First-principles data

At the r2SCAN+rVV10 level, Y_Hf–V_O complex at the 180° (010) domain wall in orthorhombic Pca2_1 Hf₀.₅Zr₀.₅O₂ (unchanged tetragonal pattern, no offset of the polar layers, alternating (001) cation layers, defect complex of charge +1 at (0, 0, 0) and (-0.25, -0.25, -0.25) in the nonpolar parent's unit cell, 3-coordinated O site, one complex per 53 Å² of domain wall) (remark: the defect changes its form as the wall passes) shows a shortest Y bond length in the preferred domain of 2.12 angstrom and a Bader charge on Y in the energetically favored domain of 2.22 e. At the r2SCAN+rVV10 level, Y_Hf at the 180° domain wall on (010) in polar orthorhombic HfO₂ (space group Pca2_1) (with the tetragonal pattern reversed and the polar layers in register, which is locally Pbca, at +1% biaxial strain across the polar axis, charge -1, defect at (0, 0, 0) of the non-polar parent's cell, one defect per 53 Å² of wall) shows a shortest bond length of Y at its most favorable position at the domain wall of 2.17 angstrom, a Bader atomic charge of Y in the minimum-energy configuration at the domain wall of 2.25 e, a shortest Y bond length in the preferred domain of 2.17 angstrom and a Bader charge on Y in the energetically favored domain of 2.25 e.